Calculated properties

- Mg5Ag (space group R32, no. 155), with the lattice vectors of Mg5In: HISS density of states within about 0.2 eV of the Fermi level 0.264 states/eV per atom
- BiCuO4 (space group Cmmm, no. 65), +0.5% equibiaxial strain in (001): GGA-PBEsol density of states within about 0.2 eV of the Fermi level 0.389 states/eV per atom, energy relative to the unstrained cell 0.423 meV/atom, mean in-plane stress, positive in tension 1.127 GPa
- SnCN2 (space group P6_3/mmc, no. 194): GGA-PBEsol density of states within about 0.2 eV of the Fermi level 0.058 states/eV per atom
- Mn4Pd3Fe (space group P4/mmm, no. 123): HSE06 density of states within about 0.2 eV of the Fermi level 0.298 states/eV per atom, spin polarisation near the Fermi level -23.33 %, largest spin moment on one atom 4.427 μB
- VNi5 (space group Cmmm, no. 65): OFR2 density of states within about 0.2 eV of the Fermi level 1.107 states/eV per atom
- TiMoPtAl5 (space group Pmm2, no. 25): AM05 density of states within about 0.2 eV of the Fermi level 0.570 states/eV per atom
- Hf2NbS3Te3 (space group P3m1): EV93 density of states within about 0.2 eV of the Fermi level 0.503 states/eV per atom
- CaGaP (space group P4/nmm, no. 129): MS-B86bl density of states within about 0.2 eV of the Fermi level 0.218 states/eV per atom
- MgMnCo2 (space group P4/mmm), -0.75% biaxial strain in the (001) plane: r²SCAN density of states within about 0.2 eV of the Fermi level 0.800 states/eV per atom, mean Fermi velocity 2.500 10⁵ m/s, spin polarisation near the Fermi level -7.02 %, largest spin moment on one atom 2.567 μB, energy relative to the unstrained cell 0.955 meV/atom, mean in-plane stress, positive in tension -1.796 GPa
- Mn3SnGe2 (space group P6/mmm, no. 191): vdW-DF-C09 density of states within about 0.2 eV of the Fermi level 0.491 states/eV per atom, spin polarisation near the Fermi level -24.57 %, largest spin moment on one atom 2.002 μB
- Mg3Hg2O5 (space group Immm): GGA-PBEsol density of states within about 0.2 eV of the Fermi level 0.116 states/eV per atom
- V2Cu3 (space group I4/mmm, no. 139): PBEsol+SOC density of states within about 0.2 eV of the Fermi level 1.002 states/eV per atom